Simulation summary

## initially bare α-Al2O3(0001), after adsorbing 2.9 HBr per nm², removal of one surface atom as AlBr3(g), 1.37 nm² cell
r2SCAN+rVV10 results
remark: not checked against measurements; an upper bound
removal energy (at the easiest site found, with any ligands taken from the surface): 7.36 eV

## O-covered RuAl(110) at a coverage of 1.0 O atoms/nm², starting from the clean surface, removal of one surface atom as Ru(g), 1.00 nm² cell
rev-vdW-DF2//r2SCAN+rVV10 results
remark: not checked against measurements; an upper bound; r2SCAN+rVV10's magnetism here may be an artefact
removal energy (at the easiest site found, with any ligands taken from the surface): 7.87 eV

## Cl-covered Si(100) at 5.1 Cl atoms/nm², starting from the clean p(2×2) buckled-dimer surface, removal of one surface atom as SiCl(g), 1.18 nm² cell
rev-vdW-DF2//r2SCAN+rVV10 results
remark: not checked against measurements; an upper bound
removal energy (at the easiest site found, with any ligands taken from the surface): 5.60 eV

## O-covered TiN(100) at a coverage of 5.6 O atoms/nm², starting from the clean surface, removal of one surface atom as NO(g), 0.71 nm² cell
RPBE//r2SCAN+rVV10 results
remark: not checked against measurements; a rebuilt layer, which a real surface needn't reach; an upper bound
removal energy (at the easiest site found, with any ligands taken from the surface): 5.10 eV

## initially bare bixbyite Y2O3(111) surface after replacement of 4.6 O/nm² with Cl (2 Cl per O replaced), removal of one surface atom as YCl3(g), 1.94 nm² cell
rev-vdW-DF2//r2SCAN+rVV10 results
remark: not checked against measurements; a rebuilt layer, which a real surface needn't reach; an upper bound
removal energy (at the easiest site found, with any ligands taken from the surface): 3.99 eV

## (10-10) face of wurtzite-phase ZnO, initially adsorbate-free, following hydrogen uptake of 17.9 atoms/nm², removal of one surface atom as H2O(g), 1.34 nm² cell
r2SCAN+rVV10 results
remark: not checked against measurements; a rebuilt layer, which a real surface needn't reach; an upper bound
removal energy (at the easiest site found, with any ligands taken from the surface): 0.73 eV

## surface-hydroxylated m-HfO2(001) having 7.6 bridging hydroxyls (OH) per nm² and then taking up 7.6 HF/nm², removal of one surface atom as HfF4(g), 1.05 nm² cell
RPBE//r2SCAN+rVV10 results
remark: not checked against measurements; a rebuilt layer, which a real surface needn't reach; an upper bound
removal energy (at the easiest site found, with any ligands taken from the surface): 1.48 eV

## Ge(100) slab with HCl uptake of 4.7 molecules per square nanometre, built from the bare p(2×2) surface with buckled dimers, removal of one surface atom as GeCl2(g), 1.28 nm² cell
HSE06//r2SCAN+rVV10 results
remark: not checked against measurements; a rebuilt layer, which a real surface needn't reach; an upper bound
removal energy (at the easiest site found, with any ligands taken from the surface): 1.88 eV

## initially bare (110)-oriented rutile TiO2 after a surface uptake of 3.5 × 10¹⁴ HBr/cm², removal of one surface atom as TiBr4(g), 1.15 nm² cell
r2SCAN+rVV10 results
remark: not checked against measurements; an upper bound; sensitive to the slab's thickness
removal energy (at the easiest site found, with any ligands taken from the surface): 4.95 eV

## clean (110) surface of InP following HCl adsorption to a coverage of 2.0 molecules/nm², removal of one surface atom as InCl3(g), 1.47 nm² cell
RPBE//r2SCAN+rVV10 results
remark: not checked against measurements; an upper bound
removal energy (at the easiest site found, with any ligands taken from the surface): 2.35 eV

## restructured a-SiO2 terminated by free OH after adsorption of 5.5 HCl molecules per nm², removal of one surface atom as H2O(g), 1.45 nm² cell
RPBE//r2SCAN+rVV10 results
remark: not checked against measurements; a rebuilt layer, which a real surface needn't reach; an upper bound; one patch of a glass that a learned potential made
removal energy (at the easiest site found, with any ligands taken from the surface): 0.27 eV

## initially bare Si0.5Ge0.5(100), with buckled dimers (p(2×2)), after adsorbing 4.9 HCl per nm², removal of one surface atom as SiCl3(g), 1.23 nm² cell
HSE06//r2SCAN+rVV10 results
remark: not checked against measurements; a rebuilt layer, which a real surface needn't reach; an upper bound; one random arrangement of the alloy
removal energy (at the easiest site found, with any ligands taken from the surface): 2.57 eV

## initially bare AlN(10-10), after adsorbing 13.0 Cl per nm², removal of one surface atom as AlCl3(g), 0.93 nm² cell
RPBE//r2SCAN+rVV10 results
remark: not checked against measurements; a rebuilt layer, which a real surface needn't reach; an upper bound
removal energy (at the easiest site found, with any ligands taken from the surface): 0.13 eV

## S-adsorbed Cu(111) (θ = 6.1 S/nm², initially adsorbate-free surface), removal of one surface atom as Cu(g), 0.66 nm² cell
r2SCAN+rVV10 results
remark: not checked against measurements; an upper bound
removal energy (at the easiest site found, with any ligands taken from the surface): 4.69 eV

## initially bare diamond(100), with symmetric dimers (2×1), after adsorbing 7.9 F per nm², removal of one surface atom as CF(g), 1.01 nm² cell
RPBE//r2SCAN+rVV10 results
remark: not checked against measurements; an upper bound; its electronic state is in doubt; r2SCAN+rVV10's magnetism here may be an artefact
removal energy (at the easiest site found, with any ligands taken from the surface): 7.76 eV

## initially bare amorphous InGaZnO4 surface after substitution of 2 F for each of 1.7 O atoms per nm², removal of one surface atom as ZnF2(g), 1.16 nm² cell
rev-vdW-DF2//r2SCAN+rVV10 results
remark: not checked against measurements; an upper bound; one patch of a glass that a learned potential made
removal energy (at the easiest site found, with any ligands taken from the surface): 3.49 eV

## monolayer MoS2, after replacing 11.5 S per nm² by O, removal of one surface atom as MoO3(g), 1.40 nm² cell
rev-vdW-DF2//r2SCAN+rVV10 results
remark: not checked against measurements; an upper bound
removal energy (at the easiest site found, with any ligands taken from the surface): 10.29 eV

## β-Ga2O3(010) prehydroxylated to 5.8 terminal and 5.8 bridging OH per nm² and then covered with 4.4 adsorbed HF per nm², removal of one surface atom as GaF3(g), 1.37 nm² cell
r2SCAN+rVV10 results
remark: not checked against measurements; an upper bound
removal energy (at the easiest site found, with any ligands taken from the surface): 6.30 eV

## initially bare β-Si3N4(10-10), after replacing 4.5 N per nm² by 3 Cl each, removal of one surface atom as SiCl4(g), 1.32 nm² cell
rev-vdW-DF2//r2SCAN+rVV10 results
remark: not checked against measurements; a rebuilt layer, which a real surface needn't reach; an upper bound
removal energy (at the easiest site found, with any ligands taken from the surface): 4.85 eV

## 4H-SiC(0001), with one H on each top Si atom, after adsorbing 1.0 HF per nm², removal of one surface atom as SiF(g), 0.98 nm² cell
HSE06//r2SCAN+rVV10 results
remark: not checked against measurements; a rebuilt layer, which a real surface needn't reach; an upper bound; on the hexagonally stacked one of this polytype's two terraces
removal energy (at the easiest site found, with any ligands taken from the surface): 9.59 eV

## GaN(0001) after 3.8 HCl per nm² adsorb on a surface having three Ga–OH and one Ga–H2O per four top-layer Ga atoms, removal of one surface atom as GaCl3(g), 1.05 nm² cell
RPBE//r2SCAN+rVV10 results
remark: not checked against measurements; a rebuilt layer, which a real surface needn't reach; an upper bound; the polar slab has an unscreened field; the starting surface has a lower form
removal energy (at the easiest site found, with any ligands taken from the surface): 2.17 eV

## rearranged hydroxyl-terminated (OH) hexagonal La2O3(0001) slab after HCl adsorption at 0.8 molecules nm⁻², removal of one surface atom as H2O(g), 1.20 nm² cell
HSE06//r2SCAN+rVV10 results
remark: not checked against measurements; an upper bound
removal energy (at the easiest site found, with any ligands taken from the surface): 1.39 eV

## O-adsorbed Al(110) (θ = 4.4 O/nm², initially adsorbate-free surface), removal of one surface atom as Al(g), 0.90 nm² cell
rev-vdW-DF2//r2SCAN+rVV10 results
remark: not checked against measurements; a rebuilt layer, which a real surface needn't reach; an upper bound
removal energy (at the easiest site found, with any ligands taken from the surface): 3.66 eV

## H-adsorbed Rh(111) (θ = 12.1 H/nm², initially adsorbate-free surface), removal of one surface atom as Rh(g), 0.75 nm² cell
RPBE//r2SCAN+rVV10 results
remark: not checked against measurements; an upper bound; its electronic state is in doubt; r2SCAN+rVV10's magnetism here may be an artefact
removal energy (at the easiest site found, with any ligands taken from the surface): 5.96 eV